Computed values

the reaction CCCHCCF2* → CCCHCCF* + F* on Al/Cu-terminated θ-CuAl2(101) was studied in rev-vdW-DF2 (remark: the saddle has no imaginary mode on a rigid slab), where its length of the breaking C-F bond in the transition state equals 1.47 angstrom, its net Bader charge of the adsorbate at the transition state equals -2.11 e and its zero-point vibrational energy correction to the forward reaction barrier equals -0.04 eV.